Calculated properties

Calculations on chalcopyrite MgSiAs2 (I-42d) (temperature: 300, mass of: Mg, mass: 112.4) with Boltzmann equation in PBEsol, with Mg's mass set to 112.4 yield a share of the lattice thermal conductivity that is tunnelling between modes at 300 K by the Boltzmann equation in PBEsol, with one element's mass changed of 1.52 %, a share of the heat-carrying phonons' scattering that is by four-phonon collisions at 300 K by the Boltzmann equation in PBEsol, with one element's mass changed of 11.7 %, a free path beyond which half of the heat is carried at 300 K by the Boltzmann equation in PBEsol, with one element's mass changed of 157.4 nm, a lattice thermal conductivity along a at 300 K by the Boltzmann equation in PBEsol, with one element's mass changed of 6.98 W/(m K), a lattice thermal conductivity along b at 300 K by the Boltzmann equation in PBEsol, with one element's mass changed of 6.98 W/(m K) and a lattice thermal conductivity along c at 300 K by the Boltzmann equation in PBEsol, with one element's mass changed of 6.04 W/(m K).